Calculations on SnPd2Te3Se3 [P3m1] with BEEF-vdW (remark: doubtful: it includes the strain energy of another functional's geometry) yield a ΔE_f of -0.2 eV atom⁻¹.

Calculations on monoclinic Sn2Hg3Se2Te3 [C2/m] with PBEsol yield a ΔE_f of -0.2 eV atom⁻¹.